First-principles data

With PBE0-D3(BJ)/SMD//B3LYP-D4, we obtain for the aqueous cleavage of the Si-Cl bond of Si(OSiH3)(OH)2-Cl (a cluster model of SiO2 with leftover Cl) by HF (3 further explicit waters, etchant at 1 mol/L, an alternative to the lowest path found, direct path with no adduct) (remark: this method missed its lab check) an effective activation Gibbs energy at 25 °C (maximum rise above the lowest preceding minimum, reactants included) of 49.7 kJ mol⁻¹. With PBE0-D3(BJ)/SMD//B3LYP-D4, we obtain for Ge–N bond cleavage in Ge(OH)3-NH2 (a cluster model of an oxidized germanium nitride surface) by HF2⁻ in aqueous solution (3 further explicit waters, etchant at 1 mol/L, associative path) (remark: this method missed its lab check) an effective activation Gibbs energy at 25 °C (maximum rise above the lowest preceding minimum, reactants included) of 32.0 kJ mol⁻¹ and a log10 of the per-bond transition state theory rate in s⁻¹ at 25 °C in 1 M etchant of 7.2. Calculations on Ge–Sn bond cleavage in Ge(OH)3-SnH3 (a cluster model of GeSn) by HF2⁻ in aqueous solution (3 further explicit waters, etchant at 1 mol/L, associative path) with r2SCAN-D4/SMD//B3LYP-D4 (remark: this method missed its lab check) yield an effective activation Gibbs energy at 25 °C (maximum rise above the lowest preceding minimum, reactants included) of 94.9 kJ mol⁻¹ and a log10 of the per-bond transition state theory rate in s⁻¹ at 25 °C in 1 M etchant of -3.8. Calculations on the aqueous cleavage of the Si-O bond of Si(OCH3)2(CH2OC(O)(C(CH3)(=CH2)))-OCH3 by OH⁻ (3 further explicit waters, etchant at 1 mol/L, associative path) with PBE0-D3(BJ)/SMD//B3LYP-D4 (remark: this method missed its lab check) yield an effective activation Gibbs energy at 25 °C (maximum rise above the lowest preceding minimum, reactants included) of 61.0 kJ mol⁻¹ and a log10 of the per-bond transition state theory rate in s⁻¹ at 25 °C in 1 M etchant of 2.1. With LC-ωPBE-D3(BJ)/SMD//B3LYP-D4, we obtain for Ge–Ge bond scission in GeH2(GeH3)-GeH3 (Ge cluster model) by aqueous HF2⁻ in the presence of NH4⁺ (3 further explicit waters, etchant at 1 mol/L, its parts already together, direct path with no adduct) (remark: this method missed its lab check; ωB97M-V's barriers for Ge and SiGe are far above those from measured etch rates) an effective activation Gibbs energy at 25 °C (maximum rise above the lowest preceding minimum, reactants included) of 167.6 kJ mol⁻¹ and a log10 of the Eyring rate constant per bond (s⁻¹) at 25 °C and 1 M preassociated etchant of -16.6. With LC-ωPBE-D3(BJ)/SMD//B3LYP-D4, we obtain for Si-O hydrolysis of Si(OH)3-OSn(OH)3(aq) by H2O (Sn silicate cluster) (3 further explicit waters, in pure water, an alternative to the lowest path found, associative path) (remark: this method missed its lab check; the metal has fewer neighbors than in many solids, so may react far more easily than its film; the metal may hold too few waters; forms with a further bridge, which can be much lower, were left out) an effective activation Gibbs energy at 25 °C (maximum rise above the lowest preceding minimum, reactants included) of 63.3 kJ mol⁻¹. Calculations on the H3O⁺-assisted cleavage of the Si–N bond of Si(OH)3-NH2 (a Si3N4 model cluster) by H3PO4 in water (3 further explicit waters, etchant at 1 mol/L, its parts already together, associative path) with ωB97M-V/SMD//B3LYP-D4 (remark: this method missed its lab check; ωB97M-V's Si-N barriers are far below those from measured etch rates) yield an effective activation Gibbs energy at 25 °C (maximum rise above the lowest preceding minimum, reactants included) of 23.4 kJ mol⁻¹ and a log10 of the Eyring rate constant per bond (s⁻¹) at 25 °C and 1 M preassociated etchant of 8.7. Calculations on the W–O bond-breaking reaction of the WO3 model cluster WO2(OH)-OWO2OH with HO2⁻ (O–O bond retained) in water (3 further explicit waters, etchant at 1 mol/L, a path on which the metal first binds the new group) with PBE0-D3(BJ)/SMD//B3LYP-D4 (remark: this method missed its lab check; rough, as its top isn't a saddle; the metal has fewer neighbors than in many solids, so may react far more easily than its film; the metal may hold too few waters; ωB97M-V's barriers on metals are below measured ones; forms with a further bridge, which can be much lower, were left out) yield an effective activation Gibbs energy at 25 °C (maximum rise above the lowest preceding minimum, reactants included) of 38.7 kJ mol⁻¹ and a log10 of the per-bond transition state theory rate in s⁻¹ at 25 °C in 1 M etchant of 6.0. Calculations on the breaking of the Ge-Si bond in a cluster model of SiGe, GeH(SiH3)(OH)-SiH3, on reaction with HF in the aqueous phase (3 further explicit waters, etchant at 1 mol/L, an alternative to the lowest path found, direct path with no adduct) with LC-ωPBE-D3(BJ)/SMD//B3LYP-D4 (remark: this method missed its lab check; ωB97M-V's barriers for Ge and SiGe are far above those from measured etch rates) yield an effective activation Gibbs energy at 25 °C (maximum rise above the lowest preceding minimum, reactants included) of 175.9 kJ mol⁻¹. With r2SCAN-D4/SMD//B3LYP-D4, we obtain for the aqueous-phase attack of the OH⁻ ion that cleaves the Si–N bond of Si(NHSiH3)(NH2)2-NH2 (a cluster representing silicon nitride) (3 further explicit waters, etchant at 1 mol/L, associative path) (remark: this method missed its lab check; ωB97M-V's Si-N barriers are far below those from measured etch rates) an effective activation Gibbs energy at 25 °C (maximum rise above the lowest preceding minimum, reactants included) of 58.4 kJ mol⁻¹ and a log10 of the per-bond transition state theory rate in s⁻¹ at 25 °C in 1 M etchant of 2.6. Calculations on the aqueous cleavage of the Ge-Ge bond of Ge(GeH3)(OH)2-GeH3 (a cluster model of germanium) by two HF (3 further explicit waters, etchant at 1 mol/L, its parts already together, an alternative to the lowest path found, direct path with no adduct) with r2SCAN-D4/SMD//B3LYP-D4 (remark: this method missed its lab check; ωB97M-V's barriers for Ge and SiGe are far above those from measured etch rates) yield an effective activation Gibbs energy at 25 °C (maximum rise above the lowest preceding minimum, reactants included) of 137.1 kJ mol⁻¹. Calculations on the aqueous oxidation of the Si-Si bond of SiF-Si under the dimer of a nine-atom cage cut from Si(100) and capped with H (a cluster model of silicon) by peracetic acid (3 further explicit waters, etchant at 1 mol/L, multistep oxidation) with LC-ωPBE-D3(BJ)/SMD//B3LYP-D4 (remark: this method missed its lab check) yield an effective activation Gibbs energy at 25 °C (maximum rise above the lowest preceding minimum, reactants included) of 86.4 kJ mol⁻¹ and a log10 of the per-bond transition state theory rate in s⁻¹ at 25 °C in 1 M etchant of -2.3. With ωB97M-V/SMD//B3LYP-D4, we obtain for Si-N bond scission by aqueous HCl in Si(OH)3-NHSiH3 (a model cluster for Si3N4) (3 further explicit waters, etchant at 1 mol/L, its parts already together, associative path) (remark: this method missed its lab check; ωB97M-V's Si-N barriers are far below those from measured etch rates) an effective activation Gibbs energy at 25 °C (maximum rise above the lowest preceding minimum, reactants included) of 44.0 kJ mol⁻¹ and a log10 of the Eyring rate constant per bond (s⁻¹) at 25 °C and 1 M preassociated etchant of 5.1. Calculations on hydrolytic Si–O bond cleavage in the aluminum silicate cluster Si(OH)3-OAl(OH)2(H2O) with aqueous H3O⁺ as the acid (3 further explicit waters, etchant at 1 mol/L, an alternative to the lowest path found, associative path) with r2SCAN-D4/SMD//B3LYP-D4 (remark: this method missed its lab check; the metal has fewer neighbors than in many solids, so may react far more easily than its film; the metal may hold too few waters; forms with a further bridge, which can be much lower, were left out) yield an effective activation Gibbs energy at 25 °C (maximum rise above the lowest preceding minimum, reactants included) of 74.7 kJ mol⁻¹. With LC-ωPBE-D3(BJ)/SMD//B3LYP-D4, we obtain for the oxidative reaction of the ClO⁻ ion with the Ge–Ge linkage of GeH2(GeH3)–GeH3 (a molecular model of germanium) in aqueous medium (3 further explicit waters, etchant at 1 mol/L, one-step oxidation) (remark: this method missed its lab check; ωB97M-V's barriers for Ge and SiGe are far above those from measured etch rates) an effective activation Gibbs energy at 25 °C (maximum rise above the lowest preceding minimum, reactants included) of 161.1 kJ mol⁻¹ and a log10 of the per-bond transition state theory rate in s⁻¹ at 25 °C in 1 M etchant of -15.4. Calculations on the aqueous cleavage of the Si-Si bond of Si(OH)-Si across the dimer of a nine-atom cage cut from Si(100) and capped with H (a cluster model of silicon) by water (3 further explicit waters, in pure water, direct path with no adduct) with LC-ωPBE-D3(BJ)/SMD//B3LYP-D4 (remark: this method missed its lab check; a lower path may exist) yield an effective activation Gibbs energy at 25 °C (maximum rise above the lowest preceding minimum, reactants included) of 85.6 kJ mol⁻¹ and a common logarithm of the transition-state theory (TST) rate per bond per second in pure water at 25 °C of -2.2. Calculations on the aqueous cleavage of the Si-H bond of Si(OSiH3)3-H (a cluster model of silicon's native oxide) by F⁻ (3 further explicit waters, etchant at 1 mol/L, associative path) with r2SCAN-D4/SMD//B3LYP-D4 (remark: this method missed its lab check) yield an effective activation Gibbs energy at 25 °C (maximum rise above the lowest preceding minimum, reactants included) of 63.8 kJ mol⁻¹ and a log10 of the per-bond transition state theory rate in s⁻¹ at 25 °C in 1 M etchant of 1.6. With r2SCAN-D4/SMD//B3LYP-D4, we obtain for aqueous-phase scission of the germanium–silicon bond in Ge(SiH3)(OH)2-SiH3 (a molecular model for SiGe) by the F⁻ ion (6 further explicit waters, etchant at 1 mol/L, direct path with no adduct) (remark: this method missed its lab check; ωB97M-V's barriers for Ge and SiGe are far above those from measured etch rates) an effective activation Gibbs energy at 25 °C (maximum rise above the lowest preceding minimum, reactants included) of 123.9 kJ mol⁻¹ and a log10 of the per-bond transition state theory rate in s⁻¹ at 25 °C in 1 M etchant of -8.9. With ωB97M-V/C-PCM//B3LYP-D4, we obtain for the aqueous cleavage of the Si-O bond of SiH(OSiH3)2-OSiH3 (a cluster model of hydrogen silsesquioxane) by water (helped by H3PO4) (3 further explicit waters, etchant at 1 mol/L, associative path) (remark: this method missed its lab check) an effective activation Gibbs energy at 25 °C (maximum rise above the lowest preceding minimum, reactants included) of 80.2 kJ mol⁻¹ and a log10 of the per-bond transition state theory rate in s⁻¹ at 25 °C in 1 M etchant of -1.2. Calculations on Si–Si oxidation by HO2⁻(aq) in silicon modeled as the SiH2(OH)-Si(OH)3 cluster (3 further explicit waters, etchant at 1 mol/L, multistep oxidation) with LC-ωPBE-D3(BJ)/SMD//B3LYP-D4 (remark: this method missed its lab check) yield an effective activation Gibbs energy at 25 °C (maximum rise above the lowest preceding minimum, reactants included) of 53.9 kJ mol⁻¹ and a log10 of the per-bond transition state theory rate in s⁻¹ at 25 °C in 1 M etchant of 3.3. Calculations on the aqueous cleavage of the In-O bond of [In(OH)3-OSi(OH)3]⁻ (a cluster model of a silicate of In) by H2O2 (keeping its O-O bond) (3 further explicit waters, etchant at 1 mol/L, a path on which the metal first binds the new group) with r2SCAN-D4/SMD//B3LYP-D4 (remark: this method missed its lab check; the metal has fewer neighbors than in many solids, so may react far more easily than its film; the metal may hold too few waters; ωB97M-V's barriers on metals are below measured ones; forms with a further bridge, which can be much lower, were left out) yield an effective activation Gibbs energy at 25 °C (maximum rise above the lowest preceding minimum, reactants included) of 34.3 kJ mol⁻¹ and a log10 of the per-bond transition state theory rate in s⁻¹ at 25 °C in 1 M etchant of 6.8. Calculations on Si-O scission by HF2⁻(aq) in Si(OH)3-OAl(OH)2(H2O) (Al silicate cluster) (3 further explicit waters, etchant at 1 mol/L, associative path) with r2SCAN-D4/SMD//B3LYP-D4 (remark: this method missed its lab check; the metal has fewer neighbors than in many solids, so may react far more easily than its film; the metal may hold too few waters; forms with a further bridge, which can be much lower, were left out) yield an effective activation Gibbs energy at 25 °C (maximum rise above the lowest preceding minimum, reactants included) of 54.1 kJ mol⁻¹ and a log10 of the per-bond transition state theory rate in s⁻¹ at 25 °C in 1 M etchant of 3.3. With ωB97M-V/SMD//B3LYP-D4, we obtain for aqueous Y-O scission with H2O2 as the etching species (no O-O cleavage, YCl2(H2O)-OY(OH)2(H2O) cluster for Y2O3) (3 further explicit waters, etchant at 1 mol/L, an alternative to the lowest path found, a path on which the metal first binds the new group) (remark: this method missed its lab check; rough, as a constrained structure stands in for a saddle; the metal has fewer neighbors than in many solids, so may react far more easily than its film; the metal may hold too few waters; ωB97M-V's barriers on metals are below measured ones; forms with a further bridge, which can be much lower, were left out) an effective activation Gibbs energy at 25 °C (maximum rise above the lowest preceding minimum, reactants included) of 51.6 kJ mol⁻¹. Calculations on the aqueous cleavage of the In-O bond of In(OH)2(H2O)-OSn(OH)3 (a cluster model of an oxide of In, Ga, Zn or Sn, such as IGZO or ITO) by F⁻ (3 further explicit waters, etchant at 1 mol/L, a path on which the metal first binds the new group) with LC-ωPBE-D3(BJ)/SMD//B3LYP-D4 (remark: this method missed its lab check; the metal has fewer neighbors than in many solids, so may react far more easily than its film; the metal may hold too few waters; ωB97M-V's barriers on metals are below measured ones; forms with a further bridge, which can be much lower, were left out) yield an effective activation Gibbs energy at 25 °C (maximum rise above the lowest preceding minimum, reactants included) of 32.6 kJ mol⁻¹ and a log10 of the per-bond transition state theory rate in s⁻¹ at 25 °C in 1 M etchant of 7.1.